Computed values

RPBE on r²SCAN+rVV10 geometries predicts that isolated Ni atom on a suspended pristine 1T-TiS2 monolayer (remark: not checked against measurements) has a penetration barrier through the sheet from the landing site of 2.05 eV.
r²SCAN+rVV10 with HSE06 band edges predicts that a gold substitutional on tungsten in 2H-WS2 (space group P6_3/mmc) (under the most favourable growth conditions for the dopant, Δμ_Au = -0.18 eV and Δμ_W = -2.74 eV relative to the elemental phases) (remark: a lower state may be missing; not checked against measurements) has a defect formation energy of the -2 charge state for EF at the valence band edge of 6.49 eV.
r²SCAN+SOC gives C15 HfW2 (at the r2SCAN equilibrium geometry) a specific Sharvin conductance, (001) plane of 0.468 ×10¹⁵ S/m², a specific Sharvin conductance, (110) plane of 0.478 ×10¹⁵ S/m² and a specific Sharvin conductance, (111) plane of 0.477 ×10¹⁵ S/m².
r²SCAN+rVV10//rev-vdW-DF2 predicts that an adlayer of N(CH3)2 on Al-terminated γ-TiAl(110) (1.37 nm² cell) (remark: not checked against measurements; the slab's lower magnetic state isn't used) has an average formation energy ΔE_form per adsorbed species at 5.1 adsorbates/nm², with gaseous CH4, NH3 and H2 as references of 1.48 eV and an average formation energy ΔE_form per adsorbed species at 5.8 adsorbates/nm², with gaseous CH4, NH3 and H2 as references of 1.65 eV.
r²SCAN predicts that a Zn atom (bonded to 4 O; 3.68 Å from the defect) at an O vacancy (charge 0; the missing O was bonded to 1 In, 2 Ga and 1 Zn; nearest metals Zn at 1.7 Å, Ga at 1.8 Å, Ga at 1.9 Å, In at 2.5 Å and Zn at 3.7 Å) in reduced-density amorphous InGaZnO4 (ρ = 5.24 g cm⁻³) (remark: such values missed their lab check; a learned potential made the glass) has a nuclear quadrupole coupling constant C_Q of ⁶⁷Zn of -25.1 MHz and an EFG asymmetry parameter η of 0.21.
r²SCAN predicts that antipolar orthorhombic (Pbca) ZrO2 with La on 3.12% of the cation sites, Ga on 3.12% of the cation sites and compensating vacancies on 1.56% of the O sites (stress-free, one quasi-random Zr30LaGaO63 cell) (remark: not checked against measurements) has a total energy relative to the ferroelectric orthorhombic phase (Pca21) of -12.9 meV per formula unit.
transition-state theory on HSE06-D3(BJ)//r²SCAN+rVV10 predicts that the reaction [C4H9O3P]H* + Hf(NMe2)4 → [C4H9O3P]Hf(NMe2)3* + HNMe2 (Hf(NMe2)4 = tetrakis(dimethylamido)hafnium) at a full inhibitor layer of butylphosphonic acid (bound by BuPO3H2 + OH* → PC4H10O3* + H2O; 5.4 per nm²) on amorphous Al2O3 with 7.2 OH per nm² (1.11 nm² cell, gas at 10 Pa) (remark: not checked against measurements; a chelated product may be lower; a product has no bond to the surface, and might desorb; from a constrained structure, not a true saddle; one patch of a glass that a learned potential made; other bonds change too; the reference layer relaxed to a lower form; the slab has a lower form; the top may be a constrained point on the way into the layer; with estimated vibrations) has a log10(net TOF / s⁻¹) at 150 °C, without competing reactions of -12.3, a log10(net TOF / s⁻¹) at 250 °C, without competing reactions of -11.0 and a log10(net TOF / s⁻¹) at 350 °C, without competing reactions of -10.1.
HSE06 (relaxed in HSE06) predicts that N-doped amorphous Ga-Zn-O (one N_O, Ga:Zn = 5:1) (O site originally coordinated by two Ga (1.80, 1.83 Å) and one Zn (2.03 Å), Fermi level at the CBM, referenced to ½N2 and ½O2) (remark: a learned potential made the glass; not checked against measurements, and a related check on crystals missed; one site in one model) has a formation energy in charge state +1 of 6.33 eV, a formation energy in charge state 0 of 4.92 eV and a formation energy in charge state -1 of 3.38 eV.
rev-vdW-DF2//r²SCAN+rVV10 predicts that SiCl2 adsorbate on the (101) surface of α-cristobalite SiO2 bearing 2.4 Me3SiO– and 2.4 OH groups per nm² (molecular adsorption, coverage 0.61 nm⁻²) (remark: not checked against measurements; distant slab atoms move, so it may depend on the cell's size; one of several forms of this termination; at best metastable, as a reacted form is lower in r2SCAN+rVV10) has a binding energy to the surface (negative if bound) of -0.65 eV.
harmonic transition-state theory on RPBE//rev-vdW-DF2 predicts that the reaction CH2OH* → CH2* + OH* on Rh(111) has a log10 k_fwd (s⁻¹) at 200 °C of 2.7, a log10 k_fwd (s⁻¹) at 300 °C of 4.6, a log10 k_fwd (s⁻¹) at 400 °C of 5.9 and a base-10 logarithm of the per-site reverse rate constant in s⁻¹ at 300 °C and unit coverages of 3.0.
r²SCAN+rVV10 gives Ti single atom + V_S(top) in free-standing 1H-WS2 monolayer (landing site when arriving from above, periodic 80-atom sheet) a top filled electronic level, measured from the vacuum level on the side where the atom sits of -5.40 eV and an energy of the lowest unoccupied state referenced to the atom-side vacuum level of -3.85 eV.
r²SCAN+SOC predicts that MgZn2-type CaCd2 (at the r2SCAN equilibrium geometry) has a specific Sharvin conductance, (0001) plane of 0.351 ×10¹⁵ S/m², a specific Sharvin conductance, (10-10) plane of 0.378 ×10¹⁵ S/m², a specific Sharvin conductance, (11-20) plane of 0.396 ×10¹⁵ S/m² and a specific Sharvin conductance, (10-11) plane of 0.400 ×10¹⁵ S/m².
HSE06 on r²SCAN geometries predicts that an O atom (bonded to 1 In and 3 Zn; 3.72 Å from the defect) at interstitial H (charge +1; as a hydroxyl; nearest metals Zn at 2.4 Å, Zn at 2.4 Å, Zn at 2.4 Å, In at 2.5 Å and In at 2.7 Å) in a-InZnO (In:Zn = 1:3) (remark: such values missed their lab check; a learned potential made the glass) has a ¹⁷O quadrupole coupling constant (C_Q) of 2.16 MHz.
scalar-relativistic r²SCAN predicts that an isolated pair of neutral Ar and Sn atoms (lowest electronic state found, the interaction energy over the bare nuclei's repulsion) (remark: not checked against measurements) has a screening function χ at an internuclear separation of 2 Å of 0.000533, a screening function χ at an internuclear separation of 2.2 Å of 0.000263, a screening function χ at an internuclear separation of 2.4 Å of 0.000120, a screening function χ at an internuclear separation of 2.6 Å of 4.65e-05, a screening function χ at an internuclear separation of 2.8 Å of 1e-05 and a screening function χ at an internuclear separation of 3 Å of -6.29e-06.
PBE0-D3(BJ)/SMD//B3LYP-D4 gives the aqueous reaction Si(OH)3-NHSiH3 + HF + CH3COOH (Si–N cleavage, silicon nitride cluster model) (microsolvated by 3 additional H2O, c(preassociated etchant) = 1 mol/L, associative path) (remark: this method missed its lab check; ωB97M-V's Si-N barriers are far below those from measured etch rates) a Gibbs energy of activation at 25 °C taken as the largest increase from the reactants or any preceding minimum of 36.8 kJ mol⁻¹ and a decadic logarithm of the Eyring–Polanyi rate per bond in s⁻¹ at 25 °C with the pre-formed etchant complex at 1 mol dm⁻³ of 6.3.
HSE06//r²SCAN+rVV10 gives the reaction O(surface) + 2 HBr(g) → 2 Br(surface) + H2O(g) on initially clean rutile TiO2(110) with 3.5 O atoms per nm² each replaced by 2 Br atoms (cell area 1.15 nm²) (remark: not checked against measurements; sensitive to the slab's thickness) an avg. reaction energy, zero to current coverage of -0.39 eV and an average reaction energy from 2.6 per nm² to this coverage of 0.32 eV.